Simulation summary

Crystal	Symmetry	System	Functional	Remark	Highest-frequency Γ mode without LO–TO splitting [cm⁻¹]
Mg2CdZnS4	Cm	-	MACE-MPA-0 (machine-learned potential)	without LO-TO splitting	333
orthorhombic As1 Br1 Sn2	No. 38	-	rVV10	without LO-TO splitting	182
Ga2 Se1 Te1	-	2D sheet, both in-plane lattice constants changed by +0.5%	PET-OMat-S (machine-learned potential)	without LO-TO splitting	276
tetragonal Ge5 Si1	No. 119	at a pressure of 4.5 GPa	GFN1-xTB (tight binding)	without LO-TO splitting	352